At the HSE06 level, Ge substituting for Bi (site 2 of 2) in KNaBi2Ti4O12 (Amm2) (1 in 4) shows a calculated largest spacing between adjacent energy levels near the Fermi level of 1.873 eV, a calculated HOMO-LUMO energy gap ΔEHL of 1.873 eV, a net spin magnetic moment per cell of 1 μ_B and a maximum spin magnetic moment on a single atom of 0.362 μ_B.
According to HSE06, a Cs atom occupying a Rb lattice site (CsRb) in RbCuO2 (C2/c, #15) (substituted fraction x = 1/8) has a calculated largest spacing between adjacent energy levels near the Fermi level of 2.985 eV and a calculated HOMO-LUMO energy gap ΔEHL of 2.985 eV.
At the HSE06 level, a neutral N vacancy (VN) (site 4 of 4) in Sc7AlN8 (Pmmm, #47) (supercell size: 32 atoms) shows a calculated largest spacing between adjacent energy levels near the Fermi level of 0.404 eV and a calculated HOMO-LUMO energy gap ΔEHL of 0.000 eV.
According to HSE06, a Mn atom occupying a W lattice site (MnW) in monoclinic zinc tungstate (substituted fraction x = 1/4) has a calculated largest spacing between adjacent energy levels near the Fermi level of 2.514 eV, a calculated HOMO-LUMO energy gap ΔEHL of 2.514 eV, a net spin magnetic moment per cell of 1 μ_B and a maximum spin magnetic moment on a single atom of 2.667 μ_B.
According to HSE06, a Sn atom occupying an Al lattice site (SnAl) in Al2B5N7 (Cm, #8) (substituted fraction x = 1/6) (remark: doubtful: the cells may differ in a second way, such as a distortion that only some of them made, so their differences needn't come from the stated change) has a calculated largest spacing between adjacent energy levels near the Fermi level of 2.233 eV and a calculated HOMO-LUMO energy gap ΔEHL of 0.000 eV.
At the HSE06 level, a Cl atom occupying a S lattice site (ClS) (site 5 of 8) in HgZn3S4 (Pm, #6) (substituted fraction x = 1/16) shows a calculated largest spacing between adjacent energy levels near the Fermi level of 1.790 eV and a calculated HOMO-LUMO energy gap ΔEHL of 0.000 eV.
According to PBEsol0, In5Ga2Sb7 (I-4m2, #119) has a calculated largest spacing between adjacent energy levels near the Fermi level of 0.987 eV and a calculated HOMO-LUMO energy gap ΔEHL of 0.987 eV.
At the HSE06 level, Sc2VAlO6 (R3) shows a calculated largest spacing between adjacent energy levels near the Fermi level of 3.025 eV, a calculated HOMO-LUMO energy gap ΔEHL of 3.025 eV and a maximum spin magnetic moment on a single atom of 1.623 μ_B.